InGaZnO4 (amorphous, quench rate = 270 K/ps), Zn atom (bonded to 4 O and 1 H; to 4 O without the defect; 2.21 Å from the defect) at an O vacancy holding one H (charge -1; as H on metal; the missing O was bonded to 1 In, 1 Ga and 2 Zn; nearest metals Ga at 1.7 Å, Zn at 1.9 Å, In at 2.1 Å, Zn at 2.2 Å and Zn at 3.4 Å) / r2SCAN (remark: not checked against measurements; a learned potential made the glass; metals trap two of the electrons, and in HSE06 such forms are almost never as stable as charge +1; without the cell's charged background, about 0.2 eV higher per unit of positive charge; with the core hole its sign may differ) / initial-state contribution to the Zn 1s binding energy shift from the average over Zn atoms in the defect-free film -0.38 eV / initial-state ΔBE(Zn 1s) vs. the same atom without the defect -0.17 eV